Task: estimate the SevenNet-l3i5 (machine-learned potential) result for AgAlSe2 (space group P42/m).
Answer: E_f -0.60 eV/atom

Q: What does DFT-PBEsol give for Ca4Ga2Al (space group R-3m)?
A: The E_f is -0.30 eV/atom.

Task: estimate the optB86b-vdW result for CaPtP (space group No. 187) (remark: doubtful: it includes the strain energy of another functional's geometry).
Answer: E_f -1.15 eV/atom

Q: What does DFT-PBEsol give for imiterite (Ag2HgS2) (space group P21/c)?
A: The E_f is -0.10 eV/atom.

Task: estimate the DFT-r2SCAN result for HfZr2Fe2Co7 (space group No. 5).
Answer: E_f -0.19 eV/atom

Q: What does r²SCAN+rVV10 give for BiSb2GaTe6 (space group No. 1) (remark: doubtful: it includes the strain energy of another functional's geometry)?
A: The E_f is -0.17 eV/atom.

Q: What does DFT-PBEsol give for CsKAgSb (space group Ama2)?
A: The E_f is -0.36 eV/atom.

Task: estimate the DFT-PBEsol result for CoNiGeSi (space group No. 25).
Answer: E_f -0.36 eV/atom

Task: estimate the DFT-HSE06 result for YTlSSe (space group No. 186).
Answer: E_f -1.62 eV/atom

Q: What does vdW-DF3-opt1 give for CdZn3Se2Te2 (space group No. 156)?
A: The E_f is -0.45 eV/atom.

Q: What does MACE-MPA-0 (machine-learned potential) give for Fe3Co6Ni2Pd4 (space group Cm)?
A: The E_f is 0.08 eV/atom.

Q: What does MACE-MPA-0 (machine-learned potential) give for Rh2CoAl (space group P3m1)?
A: The E_f is -0.18 eV/atom.

Task: estimate the vdW-DF3-opt2 result for Li2BeGeSe4 (space group No. 82).
Answer: E_f -0.85 eV/atom

Task: estimate the DFT-PBEsol result for Cs2MoOBr5 (space group I4mm).
Answer: E_f -1.49 eV/atom

Task: estimate the SCAN+rVV10 result for Ba2Mg6SiGe2 (space group No. 38) (remark: doubtful: it includes the strain energy of another functional's geometry).
Answer: E_f -0.35 eV/atom

Task: estimate the optB88-vdW result for TlHgGaF6 (space group No. 149) (remark: doubtful: it includes the strain energy of another functional's geometry).
Answer: E_f -2.15 eV/atom

Q: What does MACE-MPA-0 (machine-learned potential) give for V8Ni (space group I4/mmm)?
A: The E_f is -0.05 eV/atom.

Task: estimate the PET-OMat-S (machine-learned potential) result for Ba6PtNi (space group No. 163).
Answer: E_f -0.24 eV/atom

Q: What does PET-OMat-S (machine-learned potential) give for K2PdTe2 (space group No. 71)?
A: The E_f is -0.83 eV/atom.

Task: estimate the MACE-MPA-0 (machine-learned potential) result for Mg5La2Sc (space group I4/mmm).
Answer: E_f -0.05 eV/atom

Task: estimate the DFT-r2SCAN result for Sc5AuAl4 (space group No. 123).
Answer: E_f -0.56 eV/atom

Q: What does DFT-HSE06 give for ZrIrPdAl (space group No. 216) (remark: doubtful: it includes the strain energy of another functional's geometry)?
A: The E_f is -1.03 eV/atom.

Q: What does DFT-HSE06 give for La2CrGa6 (space group No. 225) (remark: not the ground state; doubtful: it includes the strain energy of another functional's geometry)?
A: The E_f is -0.60 eV/atom.

Q: What does r²SCAN+rVV10 give for Mn2CuAs2O8 (space group No. 2) (remark: doubtful: it includes the strain energy of another functional's geometry)?
A: The E_f is -1.55 eV/atom.

Task: estimate the DFT-PBEsol result for Y2Co2Ga (space group No. 65).
Answer: E_f -0.36 eV/atom

Q: What does rev-vdW-DF2 give for IrNiSe4 (space group No. 12) (remark: doubtful: it includes the strain energy of another functional's geometry)?
A: The E_f is -0.28 eV/atom.

Task: estimate the DFT (LDA) result for Ga3Al2P2Sb3 (space group R3m) (remark: doubtful: it includes the strain energy of another functional's geometry).
Answer: E_f -0.23 eV/atom

Task: estimate the DFT-r2SCAN result for Rh3Sn4 (space group No. 12).
Answer: E_f -0.41 eV/atom

Q: What does PET-OMat-S (machine-learned potential) give for LaPd8In2 (space group No. 2)?
A: The E_f is -0.53 eV/atom.

Q: What does BEEF-vdW give for SrCuO2 (space group Cmcm) (remark: doubtful: it includes the strain energy of another functional's geometry)?
A: The E_f is -1.78 eV/atom.

Task: estimate the DFT-PBEsol result for Ba2Y2Te3SeH2 (space group No. 69).
Answer: E_f -1.32 eV/atom

Task: estimate the PET-OMAD-S (machine-learned potential) result for ScTiN (space group No. 62).
Answer: E_f -1.42 eV/atom